Computed values

| Formula | System | Theory | Remark | Result |
|---|---|---|---|---|
| CH2CH(CH)O* dissociation to CH2CH(C)O* + H* at the (321) surface of molybdenum | - | r2SCAN+rVV10//rev-vdW-DF2 | not checked against measurements | reaction energy (each species adsorbed separately) -0.80 eV |
| ring-opening reaction of cyclo[CCCHCHCHCH]* to adsorbed CCHCHCHCHC over Ru(10-11) | - | rev-vdW-DF2 | not checked against measurements | reaction energy (each species adsorbed separately) -0.62 eV |
| the reaction Ta(CH3)(NH3)Cl2* → Ta(CH3)(NH2)Cl2* + H* on N-terminated ε-TaN(10-11) | - | rev-vdW-DF2 | this method puts whole depositions too far uphill | reaction energy (each species adsorbed separately) -1.43 eV |
| OH-terminated amorphous HfO2 (6.7 OH nm⁻²) | reaction [C6H6N]* + MoO2Cl2 → Cl* + [C6H6N]MoO2Cl at a full inhibitor layer of aniline (bound by aniline + OH* → C6H6N* + H2O; 4.2 per nm²), less one molecule per cell,, lateral cell area: 1.19 nm² | optB88-vdW//r2SCAN+rVV10 | not checked against measurements; one patch of a glass that a learned potential made | reaction energy (from the separated reactants to the separated products) -0.15 eV |
| reaction Al(C2H5)(acac)* → Al(acac)* + C2H5* on Al/Sc-terminated Al3Sc(111) | acac: acetylacetonate | r2SCAN+rVV10//rev-vdW-DF2 | this method puts whole depositions too far uphill | reaction energy (each species adsorbed separately) 0.36 eV |
| OH-terminated amorphous Al2O3 (7.2 OH nm⁻²) | reaction [C5H7O2]* + Ru(tmm)(CO)3 → [C5H7O2]Ru(tmm)(CO)2* + CO (Ru(tmm)(CO)3 = tricarbonyl(trimethylenemethane)ruthenium) at a full inhibitor layer of acetylacetone (enol) (bound by Hacac + OH* → C5H7O2* + H2O; 3.6 per nm²), lateral cell area: 1.11 nm² | rev-vdW-DF2//r2SCAN+rVV10 | not checked against measurements; one patch of a glass that a learned potential made; the slab has a lower form | reaction energy (from the separated reactants to the adsorbed products) 1.11 eV; reaction energy (from the separated reactants to the separated products) 1.13 eV |
| adsorbate-free Co(0001) | reaction MoCl5 → MoCl4* + Cl* (dissociative adsorption), 0.84 nm² slab cell | RPBE//r2SCAN+rVV10 | not checked against measurements | reaction energy (from the separated reactants to the product, at the best site found) -2.27 eV |
| dissociation of SiCl3N(C(CH3)(NCH3))(CH3)* into SiCl2N(C(CH3)(NCH3))(CH3)* and Cl* on Ru/Si-terminated RuSi(110) (CsCl structure) | - | RPBE//rev-vdW-DF2 | not checked against measurements; an adsorbed state has a lower form, perhaps behind a barrier; a lower, chelated state may have been missed | reaction energy (each species adsorbed separately) -0.74 eV |
| NO* + * → N* + O* on Rh(211), with * a surface site | - | RPBE//rev-vdW-DF2 | not checked against measurements | reaction energy (each species adsorbed separately) -0.77 eV |
| cyclo[CH2CH2CH2CH2CH]* + * → cyclo[CH2CH2CH2CHCH]* + H* on NiAl(110) (Al/Ni-terminated) | - | rev-vdW-DF2 | not checked against measurements | reaction energy (each species adsorbed separately) -0.07 eV |
| clean silicon (001) surface with a 2×1 reconstruction | reaction SbH3(g) → SbH2* + H* (dissociative adsorption; SbH2 goes to the Ge atom and H to the Si atom) at neighbouring atoms of two dimers in one row (bare Si and bare Ge), 2.36 nm² slab cell | rev-vdW-DF2//r2SCAN+rVV10 | not checked against measurements | reaction energy (from the separated reactants to the product) -1.77 eV |
| MoO2(HCl)(NH)Cl* → MoO2(NH)Cl* + HCl* on the Mo/N-terminated β-Mo2N(001) surface | - | r2SCAN+rVV10//rev-vdW-DF2 | this method puts whole depositions too far uphill; the program warned about an electronic state | reaction energy (each species adsorbed separately) -0.06 eV |